Calculated properties

crystal; space group; system; theory; remark; result
trigonal LiSbTeO6; P-31c; face: (0 0 1); DFT (r2SCAN); -; "weighted surface energy γ̄ (Wulff shape) 0.49 J m⁻²; Wulff area ratio A_{hkl}/A_total for the dominant form 64 %; Wulff shape flatness 5.15; crystal elongation from the Wulff construction 1; sphericity of the Wulff shape 0.63; 5 nm particle formation energy -1.376 eV per atom"
rhombohedral ScGeS3; R-3; -; DFT (r2SCAN); -; incompressibility 27 GPa
tetragonal CrNbN; P4/nmm; -; DFT (r2SCAN); -; incompressibility 228 GPa
Mg4NiO5; Fdd2; -; r²SCAN+U; -; computed band-gap energy 2.94 eV
hexagonal Ti7B12Sb2; P-6m2; -; DFT (r2SCAN); -; formation energy per atom -0.97 eV per atom
orthorhombic LiMg2InTe4; Pmn21; -; r²SCAN+rVV10; -; "density 4.26 g/cm^3; decomposition energy (negative if stable) 5 meV per atom; atomisation energy per atom 3.11 eV per atom"
triclinic Zn30SiTe29; P1; -; DFT (r2SCAN); -; formation energy per atom -0.51 eV per atom
monoclinic CsKSc8Ti2B16O4; P2/m; -; r²SCAN+rVV10; -; computed band-gap energy 0.00 eV
tetragonal Zr2Sn5Te2; I4/mmm; -; DFT (r2SCAN); -; V/N 26.7 Å³/atom
Fe2AlSi; Fm-3m; -; DFT (r2SCAN); -; "density 6.48 g/cm^3; atomisation energy per atom 4.64 eV per atom; density of states at the Fermi energy 0.632 per eV per atom"
cubic hafnium dinitride; Pa-3; -; DFT (r2SCAN); -; V/N 11.1 Å³/atom
V2Mo4O17; P-1; -; hybrid DFT (HSE06); -; computed band-gap energy 2.31 eV
La23CmCu23AuBi32; P1; -; r²SCAN+rVV10; the magnetic order is undecided; "maximum atomic magnetic moment μ_max 6.85 μB; net magnetization 0.04 T; energy by which FM order is favored over the best competing order 0.0 meV per magnetic atom"
CsCl-type YPd(111); -; -; DFT (r2SCAN); -; E_vac − E_F 3.12 eV
monoclinic NaCaHO; Pm; -; r²SCAN+rVV10; -; net spin moment 0.00 μB per atom
cubic ZnBe3Te4; P-43m; interstitial hydrogen (H(i)); r²SCAN, against HSE06's band edges; -; "depth of the donor charge transition level from the CBM 1.94 eV; distance of the deepest charge transition level from the closer band edge 0.78 eV; acceptor level above the VBM 0.78 eV; E_f(H_i⁺, E_F = E_VBM) 1.48 eV"